Computed values

| formula | symmetry | theory | V/N [Å³ per atom] |
|---|---|---|---|
| rhombohedral La3BiS6 | R-3 | DFT-r2SCAN | 30 |
| tetragonal ordered PbHf0.5Ti0.5O3 | I4mm | DFT-r2SCAN | 13 |